Simulation summary

- uranium boride UB4 (P4/mbm): PBE+D3 μ_spin(U) 0.69 μB
- AuCu3-type Al3U: MS2 μ_spin(U) 2.09 μB